We ran r2SCAN + spin-orbit coupling + Boltzmann transport with a constant mean free path on RuLuGe (space group Pnma) (after r2SCAN structural relaxation, unit cell with b < a < c) (remark: the same calculation in r2SCAN missed its lab check; so anisotropic that a polycrystal's value can lie far from the mean) and found that its apparent carrier density 1/(e·abs(⟨RH⟩)) at 295 K is 1.32 ×10²² cm⁻³ and its ratio of Hall mobility to mean free path (in nm) at 295 K is 3.12 cm²/Vs.

When OsTiSi (space group Ima2) (after r2SCAN structural relaxation, unit cell with c < a < b) is calculated with r2SCAN + Boltzmann transport with a constant mean free path (remark: this method missed its lab check; the bands' parts of the mean Hall coefficient nearly cancel, so unequal scattering could change even its sign; so anisotropic that a polycrystal's value can lie far from the mean), the apparent carrier density 1/(e·abs(⟨RH⟩)) at 295 K is 5.01 ×10²² cm⁻³ and the ratio of Hall mobility to mean free path (in nm) at 295 K is 0.331 cm²/Vs.

When Cd₄Pt₂Sr (space group P4₂/mnm) (relaxed using the r2SCAN functional) is calculated with HSE06 + Boltzmann transport with a constant mean free path (remark: the same calculation in r2SCAN missed its lab check), the apparent carrier density 1/(e·abs(⟨RH⟩)) at 295 K is 20.2 ×10²² cm⁻³ and the ratio of Hall mobility to mean free path (in nm) at 295 K is 0.207 cm²/Vs.

We ran PBEsol + Boltzmann transport with a constant mean free path on Cu₄Lu₃Si₄ (space group Immm) (r2SCAN-optimized geometry with lattice parameters a < b < c) (remark: the same calculation in r2SCAN missed its lab check; so anisotropic that a polycrystal's value can lie far from the mean) and found that its apparent carrier density 1/(e·abs(⟨RH⟩)) at 295 K is 0.757 ×10²² cm⁻³ and its ratio of Hall mobility to mean free path (in nm) at 295 K is 3.03 cm²/Vs.

We ran LAK + Boltzmann transport with a constant mean free path on Pd₂YGe (space group Pnma) (r2SCAN-relaxed structure, c < b < a) (remark: the same calculation in r2SCAN missed its lab check; so anisotropic that a polycrystal's value can lie far from the mean) and found that its apparent carrier density 1/(e·abs(⟨RH⟩)) at 295 K is 2.58 ×10²² cm⁻³ and its ratio of Hall mobility to mean free path (in nm) at 295 K is 0.750 cm²/Vs.

We ran r2SCAN + Boltzmann transport with a constant mean free path on Sn₅Rh₆B₂ (space group P6̄2m) (relaxed using the r2SCAN functional) (remark: this method missed its lab check; the bands' parts of the mean Hall coefficient nearly cancel, so unequal scattering could change even its sign) and found that its apparent carrier density 1/(e·abs(⟨RH⟩)) at 295 K is 4.53 ×10²² cm⁻³ and its ratio of Hall mobility to mean free path (in nm) at 295 K is 0.589 cm²/Vs.

When Hg₂Sr (space group P6/mmm) (relaxed using the r2SCAN functional) is calculated with r2SCAN + spin-orbit coupling + Boltzmann transport with a constant mean free path (remark: the same calculation in r2SCAN missed its lab check; the lattice has imaginary phonons at 295 K in one or more functionals), the apparent carrier density 1/(e·abs(⟨RH⟩)) at 295 K is 2.07 ×10²² cm⁻³ and the ratio of Hall mobility to mean free path (in nm) at 295 K is 1.67 cm²/Vs.

We ran PBEsol + Boltzmann transport with a constant mean free path on filled skutterudite Os₄LaSb₁₂ (relaxed using the r2SCAN functional) (remark: the same calculation in r2SCAN missed its lab check) and found that its apparent carrier density 1/(e·abs(⟨RH⟩)) at 295 K is 0.322 ×10²² cm⁻³ and its ratio of Hall mobility to mean free path (in nm) at 295 K is 5.64 cm²/Vs.